{"compound": "the aqueous oxidation of the Ge-H bond of GeH2(SiH3)-H (a cluster model of SiGe) by peracetic acid with HF", "system": "3 further explicit waters, etchant at 1 mol/L, its parts already together, one-step oxidation", "method": "ωB97M-V/SMD//B3LYP-D4", "remark": "this method missed its lab check; probably too high, as this functional overestimates saddles with a long O-O bond", "electronic energy of the transition state relative to the separated reactants (Ge-O forms, H-O forms, Ge-H breaks and O-O breaks) [kJ/mol]": 95.6}